formula  case  method  remark  result
In-Ga-Zn oxide (amorphous, 2:2:1 metal atomic ratio)  O atom (bonded to 1 In and 2 Ga; 3.38 Å from the defect) at interstitial H (charge -1; as H on metal; nearest metals In at 1.8 Å, Ga at 2.7 Å, In at 2.9 Å, Ga at 3.3 Å and Ga at 3.7 Å)  DFT-r2SCAN  such values missed their lab check; a learned potential made the glass; usually not the lowest form at this charge; includes a lasting rearrangement of the glass  ¹⁷O quadrupole coupling C_Q (eQV_zz/h) -4.95 MHz; η (EFG) 0.66
non-crystalline InGaZnO4  O atom (bonded to 3 In and 1 Ga; 2.94 Å from the defect) at interstitial H (charge -1; as a hydroxyl; nearest metals In at 2.4 Å, Zn at 2.5 Å, Ga at 2.6 Å, Zn at 2.9 Å and In at 3.0 Å)  LAK on r2SCAN geometries  such values missed their lab check; a learned potential made the glass; the structure isn't a minimum in HSE06; it may ionize in a larger cell; metals trap two of the electrons, and in HSE06 such forms are almost never as stable as charge +1  ¹⁷O quadrupole coupling C_Q (eQV_zz/h) 3.53 MHz
In-Ga-Zn oxide (amorphous, 4:2:3 metal atomic ratio)  O atom (bonded to 4 Zn; 2.75 Å from the defect) at an O vacancy holding one H (charge -1; as H on metal; the missing O was bonded to 1 In, 1 Ga and 2 Zn; nearest metals Zn at 1.6 Å, In at 2.0 Å, In at 2.2 Å, Zn at 2.3 Å and Ga at 3.0 Å)  HSE06 on r2SCAN geometries  such values missed their lab check; a learned potential made the glass; it may ionize in a larger cell; metals trap two of the electrons, and in HSE06 such forms are almost never as stable as charge +1  ¹⁷O quadrupole coupling C_Q (eQV_zz/h) 0.52 MHz
In-Ga-Zn oxide (amorphous, 5:1:3 metal atomic ratio)  O atom (bonded to 2 In and 2 Zn; 3.46 Å from the defect) at an O vacancy (charge 0; the missing O was bonded to 2 In and 2 Zn; nearest metals Zn at 1.7 Å, Zn at 1.8 Å, In at 2.4 Å, In at 2.7 Å and Zn at 2.7 Å)  DFT-r2SCAN  such values missed their lab check; a learned potential made the glass; the sign means little, as η is near 1  ¹⁷O quadrupole coupling C_Q (eQV_zz/h) 1.44 MHz; η (EFG) 0.99
non-crystalline In-Zn oxide of metal composition In:Zn = 1:5  O atom (bonded to 1 In and 3 Zn at 1.94 to 2.17 Å) (the higher in coupling of 2 such), pristine, quenched model 1  DFT-r2SCAN  such values missed their lab check; a learned potential made the glass  ¹⁷O quadrupole coupling C_Q (eQV_zz/h) 2.69 MHz; η (EFG) 0.84
In-Ga-Zn oxide (amorphous, 3:2:1 metal atomic ratio)  O atom (bonded to 1 In, 1 Ga and 1 Zn; 2.74 Å from the defect) at an O vacancy (charge 0; the missing O was bonded to 2 In and 1 Zn; nearest metals In at 1.6 Å, In at 2.3 Å, Ga at 2.8 Å, Zn at 2.9 Å and Ga at 3.4 Å)  LAK on r2SCAN geometries  such values missed their lab check; a learned potential made the glass  ¹⁷O quadrupole coupling C_Q (eQV_zz/h) 3.90 MHz
non-crystalline Ga2O3  O atom (bonded to 3 Ga at 1.86 to 1.91 Å), pristine, quenched model 1  r2SCAN with semicore states  such values missed their lab check; a learned potential made the glass  ¹⁷O quadrupole coupling C_Q (eQV_zz/h) 4.44 MHz
In-Ga-Zn oxide (amorphous, 3:1:1 metal atomic ratio)  O atom (bonded to 4 In; to 3 In without the defect; 2.57 Å from the defect) at interstitial H (charge -1; as H on metal; nearest metals In at 1.8 Å, Ga at 1.8 Å, In at 3.1 Å, Ga at 3.1 Å and In at 3.4 Å)  LAK on r2SCAN geometries  such values missed their lab check; a learned potential made the glass; usually not the lowest form at this charge  ¹⁷O quadrupole coupling C_Q (eQV_zz/h) 3.83 MHz
non-crystalline In-Zn oxide of metal composition In:Zn = 1:3  O atom (bonded to 2 In and 2 Zn at 2.04 to 2.21 Å), pristine, quenched model 2  r2SCAN with semicore states  such values missed their lab check; a learned potential made the glass; the sign means little, as η is near 1  ¹⁷O quadrupole coupling C_Q (eQV_zz/h) -2.78 MHz
non-crystalline In-Ga oxide of metal composition In:Ga = 1:2  O atom (bonded to 1 In and 2 Ga; 3.36 Å from the defect) (the lower in coupling of 2 such) at an O vacancy (charge 0; the missing O was bonded to 1 In and 2 Ga; nearest metals Ga at 1.6 Å, Ga at 1.7 Å, In at 2.2 Å, In at 3.3 Å and Ga at 3.5 Å)  LAK on r2SCAN geometries  such values missed their lab check; a learned potential made the glass  ¹⁷O quadrupole coupling C_Q (eQV_zz/h) -5.23 MHz
amorphous In-Zn oxide (In:Zn = 1:2)  O atom (bonded to 2 In and 1 Zn; to 2 In and 2 Zn without the defect; 2.85 Å from the defect) at an O vacancy (charge +2; the missing O was bonded to 4 In; nearest metals In at 2.4 Å, In at 2.4 Å, In at 2.5 Å, In at 2.7 Å and Zn at 3.0 Å)  DFT-r2SCAN  such values missed their lab check; a learned potential made the glass; the structure isn't a minimum in HSE06; the sign means little, as η is near 1  ¹⁷O quadrupole coupling C_Q (eQV_zz/h) -4.80 MHz; η (EFG) 0.99
In-Ga-Zn oxide (amorphous, 1:3:2 metal atomic ratio)  O atom (bonded to 1 Ga and 2 Zn at 1.81 to 2.02 Å), pristine, quenched model 3  r2SCAN with semicore states  such values missed their lab check; a learned potential made the glass  ¹⁷O quadrupole coupling C_Q (eQV_zz/h) 3.41 MHz
In-Ga-Zn oxide (amorphous, 1:1:4 metal atomic ratio)  O atom (bonded to 4 Zn at 1.92 to 2.07 Å), pristine, quenched model 4  DFT-r2SCAN  such values missed their lab check; a learned potential made the glass  ¹⁷O quadrupole coupling C_Q (eQV_zz/h) 1.23 MHz; η (EFG) 0.28
In-Ga-Zn oxide (amorphous, 3:1:2 metal atomic ratio)  O atom (bonded to 1 In and 2 Ga; 2.73 Å from the defect) at interstitial H (charge -1; as H on metal; nearest metals In at 1.7 Å, Ga at 1.9 Å, Zn at 2.9 Å, Ga at 3.0 Å and Ga at 3.2 Å)  HSE06 on r2SCAN geometries  such values missed their lab check; a learned potential made the glass; usually not the lowest form at this charge  ¹⁷O quadrupole coupling C_Q (eQV_zz/h) 6.59 MHz
In-Ga-Zn oxide (amorphous, 5:1:6 metal atomic ratio)  O atom (bonded to 2 In and 2 Zn at 2.00 to 2.21 Å), pristine, quenched model 3  LAK on r2SCAN geometries  such values missed their lab check; a learned potential made the glass  ¹⁷O quadrupole coupling C_Q (eQV_zz/h) 3.05 MHz
In-Ga-Zn oxide (amorphous, 2:1:1 metal atomic ratio)  O atom (bonded to 1 In, 1 Ga and 2 Zn; 3.05 Å from the defect) at an O vacancy holding one H (charge +1; as H on metal; the missing O was bonded to 2 In and 2 Zn; nearest metals Zn at 2.0 Å, In at 2.2 Å, In at 2.2 Å, Zn at 2.5 Å and Zn at 3.5 Å)  DFT-r2SCAN  such values missed their lab check; a learned potential made the glass  ¹⁷O quadrupole coupling C_Q (eQV_zz/h) -1.03 MHz; η (EFG) 0.66
non-crystalline Ga-Zn oxide of metal composition Ga:Zn = 1:5  O atom (bonded to 4 Zn; 3.87 Å from the defect) at an O vacancy holding two H (charge +2; as one H on metal and a hydroxyl; the missing O was bonded to 2 Ga and 1 Zn; nearest metals Ga at 1.4 Å, Zn at 1.9 Å, Ga at 2.3 Å, Zn at 3.6 Å and Zn at 3.6 Å)  LAK on r2SCAN geometries  such values missed their lab check; a learned potential made the glass; includes a lasting rearrangement of the glass  ¹⁷O quadrupole coupling C_Q (eQV_zz/h) 3.13 MHz
In-Ga-Zn oxide (amorphous, 1:1:2 metal atomic ratio)  O atom (bonded to 4 Zn at 1.95 to 2.07 Å), pristine, quenched model 6  r2SCAN with semicore states  such values missed their lab check; a learned potential made the glass  ¹⁷O quadrupole coupling C_Q (eQV_zz/h) -2.66 MHz
non-crystalline Ga-Zn oxide of metal composition Ga:Zn = 1:2  O atom (bonded to 4 Zn at 1.93 to 2.08 Å), pristine, quenched model 1  DFT-r2SCAN  such values missed their lab check; a learned potential made the glass; the sign means little, as η is near 1  ¹⁷O quadrupole coupling C_Q (eQV_zz/h) 2.08 MHz; η (EFG) 0.91